Simulation summary

Crystal & Space group & System & Method & Remark & Result & expt. \\
\hline
Al1 Bi2 Sc1 & R3m, #160 & - & PET-OMat-S (machine-learned potential) & without LO-TO splitting & highest-frequency Γ mode without LO–TO splitting 263 cm⁻¹ & - \\
Li2 O1 Se1 & P6$_{3}$mc, #186 & - & PBE & doubtful: it includes the strain energy of another functional's geometry & E$_{form}$ -1.0 eV/atom & - \\
nickel(II) chloride & - & sheet, at the lattice parameters of ZnCl$_{2}$ & HSE06 & - & computed electronic band gap 4.2 eV & - \\
B2 nickel monoaluminide & - & - & PBE & - & D$_{calc}$ 5.874 g cm⁻³; average nearest-neighbor distance ⟨d$_{NN}$⟩ 2.506 Å; a-axis lattice constant 2.893 Å; mean Ni-site bond distance (CN = 12) 2.635 Å & density 5.86 g/cm³, a = 2.881 Å (B2) \\
Ga1 Hf1 Zr1 & Ima2, #46 & - & LDA & - & D$_{calc}$ 9.941 g cm⁻³; average nearest-neighbor distance ⟨d$_{NN}$⟩ 2.755 Å; a-axis lattice constant 5.283 Å; lattice parameter b 6.549 Å; unit cell dimension c 6.555 Å; mean Ga-site bond distance (CN = 10) 2.779 Å & - \\
Ga1 Re1 Zn4 & F$\bar{4}$3m, #216 & - & MS2 & - & electronic DOS in a window of about ±0.2 eV centered on the Fermi energy 0.618 states/eV per atom & - \\
C1 Ca2 Hg2 Te1 & P$\bar{6}$, #174 & - & PET-OMat-S (machine-learned potential) & - & atomic volume 24 Å³ per atom & - \\
Au1 In1 Sn1 & F$\bar{4}$3m, #216 & - & r2SCAN & - & E$_{form}$ -0.2 eV/atom & - \\
zirconium germanate & R$\bar{3}$m, #166 & - & rigid-ion Morse (force field) & - & frequency of the lowest Γ-point optical mode (negative values denote imaginary frequencies) 18.79 cm⁻¹ & - \\
Bi1 Nb1 O6 Sr2 & I4/m, #87 & - & r2SCAN & - & m$_{e}$* 0.60 m₀ & - \\
hexagonal Ge$_{2}$Bi$_{2}$Te$_{5}$ & - & -1% biaxial strain parallel to (0001) & r2SCAN+rVV10 & - & a-axis lattice constant 4.261 Å; unit cell dimension c 17.66 Å; D$_{calc}$ 7.184 g cm⁻³; average nearest-neighbor distance ⟨d$_{NN}$⟩ 3.001 Å; minimum distance from Ge to its nearest neighbors 2.969 Å; distance from Ge to its farthest first-shell neighbor 2.990 Å & unstrained Ge2Bi2Te5 (trigonal, P-3m1): a = 4.286, c = 17.35 Å, density 7.28 g/cm³ (87 K, calculated from lattice parameters) \\
Al4 Cu1 Ir1 & P4/mmm, #123 & - & PET-OMat-S (machine-learned potential) & - & bulk modulus 115 GPa & - \\
MoS2 & - & sheet, on the lattice of MoSe2 & HSE06 & - & E$_{vac}$ − E$_{CBM}$ 4.7 eV & - \\
SrBaRhO4 & I4mm & -1.2% biaxial strain in the (001) plane & PBEsol & doubtful & net magnetization 0.1 Bohr magnetons per atom & - \\
Al2 In1 N4 Sc1 & P3m1, #156 & at the lattice parameters of ScGaAl$_{2}$N$_{4}$ & PBEsol0 & - & computed electronic band gap 3.7 eV & - \\
As1 Cd2 Cl1 & P3m1, #156 & +2.4% biaxial strain parallel to (0001) & PBE & - & computed electronic band gap 0.0 eV & - \\